r²SCAN+rVV10 gives scandium sesquitelluride (P-31c) a main component Vzz of the EFG tensor at Te of -5.33 ×10²¹ V/m² and a Te-site field-gradient asymmetry parameter of 0.80.
r²SCAN with spin–orbit coupling gives Li2BeF4 (R-3) a spin-orbit-induced spin splitting in the valence band of 0.00 meV, a linear spin-splitting coefficient for holes of 0.00 eV Å, a conduction-band spin splitting of 0.00 meV and a conduction-band spin-splitting constant α of 0.00 eV Å.
r²SCAN+rVV10 gives C6H9CdCl2N3S (P-1) a splitting of the top two valence bands of 0.01 eV.
r2SCAN gives CaCo2SiP (I4mm) a compression modulus of 111 GPa.
r2SCAN gives Nb4Ga2CN (P-3m1) a ΔEf of -0.69 eV per atom.
r²SCAN+rVV10 gives Ga2CrTe4 (P-3m1) a computed band gap of 0.00 eV.
r2SCAN gives Nb7Ru (I4/mmm) a main component Vzz of the EFG tensor at Ru of 1.87 ×10²¹ V/m², a Ru-site field-gradient asymmetry parameter of 0.00, an absolute value of the nuclear quadrupole coupling constant of ruthenium of 20.8 MHz and a highest zero-field quadrupole resonance frequency of the Ru nuclei of 6.23 MHz.
r2SCAN predicts that Mg3Pt12Cu (P4/mmm) has an imaginary dielectric function ε2 (interband only) at 0.5 eV of 70, an imaginary dielectric function ε2 (interband only) at 0.75 eV of 51, an imaginary dielectric function ε2 (interband only) at 1 eV of 54, an imaginary dielectric function ε2 (interband only) at 1.25 eV of 38, an imaginary dielectric function ε2 (interband only) at 1.5 eV of 29 and an imaginary dielectric function ε2 (interband only) at 2 eV of 21.
HSE06 gives Tl3Ca2UTe6 (C2/m) a computed Eg^dir of 0.90 eV.
HSE06 gives CaYAgSe2S (Cmcm) a computed Eg^dir of 2.60 eV and a computed SOC-corrected band gap of 2.19 eV.
r2SCAN gives ordered BaIn0.5Ga1.5 (Cm) a reflectance (λ = 450 nm) of 62 %, a reflectance (λ = 550 nm) of 60 %, a reflectance (λ = 633 nm) of 58 % and a reflectance (λ = 650 nm) of 58 %.
r2SCAN gives SrRuPdAs2 (I-4m2) a site-resolved magnetic moment (Ru) of 0.08 μB.
r2SCAN predicts that Li2GeSeS2 (Cmc21) has a V/N of 21.6 Å3/atom.
r²SCAN with spin–orbit coupling gives Cs3AtO4 (Imm2) a spin-orbit-induced spin splitting in the valence band of 7 meV, a linear spin-splitting coefficient for holes of 0.24 eV Å and a conduction-band spin splitting of 76 meV.
r2SCAN gives La2Pd5Ga4 (Fmmm) an average net Bader charge per La atom of 1.60 e, an average net Bader charge per Pd atom of -0.78 e and an average net Bader charge per Ga atom of 0.18 e.
r2SCAN predicts that Ca4GaSi3 (Pmm2) has a DOS at the Fermi level of 0.22 per eV per atom.
r²SCAN+U gives LuCrO3 (Pnma) a compression modulus of 214 GPa.
r²SCAN+rVV10 predicts that Cs4Pm3HoS8 (R-3m) has a V/N of 29.8 Å3/atom.
r2SCAN gives Hg6Si2O7 (C2/m) an effective electron mass at 29° to the [101] direction of 0.67 m_0, an electron mass parallel to the b-axis of 0.75 m_0 and an effective electron mass at 9° to the [10−1] direction of 1.7 m_0.
r2SCAN gives BaPt2Zn2 (I4/mmm) a computed SOC-corrected band gap of 0.00 eV.
r2SCAN gives Heusler Ni2TiIn an imaginary dielectric function ε2 (interband only) at 3 eV of 25 and an imaginary dielectric function ε2 (interband only) at 5 eV of 6.5.
r2SCAN predicts that Nb2RuAl3 (P63/mmc) has an absolute value of the nuclear quadrupole coupling constant of ruthenium of 7.06 MHz, a highest zero-field quadrupole resonance frequency of the Ru nuclei of 2.12 MHz, a main component Vzz of the EFG tensor at Al of -1.47 ×10²¹ V/m², an Al-site field-gradient asymmetry parameter of 0.21, an absolute value of the nuclear quadrupole coupling constant of aluminum of 5.22 MHz and a highest zero-field quadrupole resonance frequency of the Al nuclei of 1.55 MHz.
r²SCAN+rVV10 shifted to the HSE06 gap gives Tl2AgScCl6 (I4/m) a RI (long-wavelength limit) of 1.96, a high-frequency relative permittivity of 3.85, a refractive index n (λ = 589 nm) of 2.01, a long-wavelength birefringence of 0.017, a birefringence at a wavelength of 589 nm of 0.017 and an Abbe coefficient of 28.
r2SCAN predicts that Ca2MnAs2 (Ibam) has an energy separation to the next valence band of the same spin of 0.07 eV.
r2SCAN gives Ni3Pt (Cmmm) an average Bader volume per Ni atom of 10.3 Å^3 and an average Bader volume per Pt atom of 16.5 Å^3.
r2SCAN gives CsH2PO4 (P21/m) a main component Vzz of the EFG tensor at Cs of 1.10 ×10²¹ V/m², a Cs-site field-gradient asymmetry parameter of 0.98, an absolute value of the nuclear quadrupole coupling constant of cesium of 0.091 MHz, a highest zero-field quadrupole resonance frequency of the Cs nuclei of 0.017 MHz, a main component Vzz of the EFG tensor at P of 2.55 ×10²¹ V/m² and a P-site field-gradient asymmetry parameter of 0.95.
r²SCAN+U predicts that KMn4(PO4)3 (Pnma) has a main component Vzz of the EFG tensor at K of 2.31 ×10²¹ V/m², a K-site field-gradient asymmetry parameter of 0.01, an absolute value of the nuclear quadrupole coupling constant of potassium of 3.37 MHz and a highest zero-field quadrupole resonance frequency of the K nuclei of 1.69 MHz.
HSE06 gives C12H24N3O12Sm (R3) (remark: 4f levels left out) a computed band gap of 6.62 eV.
r2SCAN predicts that Sr2ZrPd3Sb4 (P-4m2) has a total DOS at the Fermi energy calculated with SOC of 0.41 per eV per atom.
r2SCAN predicts that KLiWO4·H2O (Pbca) has a closest O–H contact distance of 0.98 Å, a closest W–O contact distance of 1.76 Å, a closest Li–O contact distance of 1.90 Å and a closest K–O contact distance of 2.78 Å.
r2SCAN predicts that CaFeCoC2 (I-4m2) has a Re(ε) at 633 nm of 4.5 and an imaginary part of the relative permittivity at 633 nm of 15.
r2SCAN predicts that Fe6RhPd5 (Immm) has a magnetization M of 1.80 Bohr magnetons per atom.